Simulation summary

crystal	space group	system	theory	remark	result
4H-silicon carbide	-	Ga_Si-Si_C pair, 4H polytype, charge 0, spin 1/2, on the hexagonal site of Si and the quasi-cubic site of C, about Cs symmetry, nucleus: C with 3 Si at 1.86 to 1.87 Å and 1 Ga at 1.96 Å, 3.21 Å from the atom with the most spin, mean of 2 alike	r²SCAN on HSE06 geometries	in a test radical the isotropic part was over 25% off the all-electron value	isotropic ¹³C hyperfine coupling constant 16.4 MHz; ¹³C anisotropic hyperfine parameter b (A∥ = a + 2b) 8.04 MHz
C	Fd-3m	Nb on C's site, charge -1, spin 1, about Td symmetry, nucleus: C with 3 C at 1.49 Å and 1 Nb at 1.90 Å, 1.9 Å from the atom with the most spin, mean of 4 alike	PBEsol on HSE06 geometries	-	isotropic ¹³C hyperfine coupling constant -8.75 MHz; ¹³C anisotropic hyperfine parameter b (A∥ = a + 2b) 0.37 MHz; N↑ − N↓ in the atom's Voronoi cell 0.052 electrons